pristine AlN(11-20), neutral Sb atom on N's site, A_cell = 1.07 nm² | r2SCAN+rVV10 (remark: includes a rearrangement of the surface) | mean length of the Sb atom's bonds to the host (in the top atomic layer): 2.67 Å | mean length of the Sb atom's bonds to the host (in the second atomic layer): 2.69 Å | mean length of the Sb atom's bonds to the host (in the third atomic layer): 2.76 Å | mean length of the Sb atom's bonds to the host (in the fourth atomic layer): 2.53 Å
H-terminated GaN(0001), neutral Sb atom on N's site, θ(H) = 3/4, in-plane cell area 1.05 nm² | r2SCAN+rVV10 (remark: includes a rearrangement of the surface) | avg. Sb-host bond length (Sb in atomic layer 2): 2.58 Å | average Sb–host bond length in the fourth layer: 2.48 Å